Calculated properties

Q: What does r2SCAN with HSE06 band edges give for bismuth-site calcium (Ca_{Bi}) in Aurivillius-phase SrBi₂Ta₂O₉ (space group Cmc2₁) (at the chemical-potential limit giving the lowest formation energy, Δμ(Ca) = -5.63 eV, Δμ(Bi) = -1.58 eV (elemental references)) (remark: not checked against measurements)?
A: The energy of formation for net charge +1 with the electron chemical potential at the VBM is 0.69 eV, the energy of formation for net charge -1 with the electron chemical potential at the VBM is 2.42 eV and the energy of defect formation with the Fermi level at the gap centre is 0.54 eV.

Task: estimate the r²SCAN result for a free-standing 1.78 nm thick (10-11) film of Ti (space group P63/mmc) (16 atomic layers, both faces Ti-terminated and cut 0.37 Å above the next layer, 300 K, current along [1-210]) (remark: not checked against measurements; magnetic here, unlike the bulk, perhaps spuriously; functionals differ widely on its moments).
Answer: ballistic conductance normalised to width 11.4 G₀/nm, ballistic electrical conductance divided by cross-section area 0.497 ×10¹⁵ S/m², conductance per unit cross section relative to bulk in the ballistic limit 0.813, CRTA conductivity divided by the bulk value at identical τ 0.758 and majority-spin fraction of the ballistic conductance 46 %

Task: estimate the harmonic transition-state theory on r2SCAN+rVV10//rev-vdW-DF2 result for Si₃H₈* ⟶ SiH₃SiH₂SiH₂* + H* on a 8.9 nm⁻² Cl-precovered, Si-terminated IrSi(011) surface (b < a < c) (surface cell area 1.57 nm²) (remark: the same calculation in rev-vdW-DF2 missed its lab check on clean surfaces' barriers; the saddle has no imaginary mode on a rigid slab; DFT didn't follow the whole path).
Answer: log10 of the forward rate coefficient in s⁻¹ at 200 °C 7.6, log10 of the forward rate coefficient in s⁻¹ at 300 °C 8.1, log10 of the forward rate coefficient in s⁻¹ at 400 °C 8.4 and common logarithm of the rate constant of the back reaction in s⁻¹ per site, at 300 °C and unit coverages -4.6

Q: What does HSE06 give for a zinc–cadmium defect pair (Zn_{Ga}–Cd_{Ga}) in GaP (ground-state configuration in each charge state) (remark: not checked against measurements)?
A: The lowest of the three principal elastic dipole components, charge -1, Fermi level pinned to the VBM (positive = lattice dilation) is 0.0 eV, the elastic dipole P_mid (intermediate eigenvalue, positive for outward expansion of the crystal), charge -1, E_F = VBM is 6.8 eV and the elastic dipole tensor, max. principal value (q = -1, E_F at VBM, > 0 for expansion) is 7.4 eV.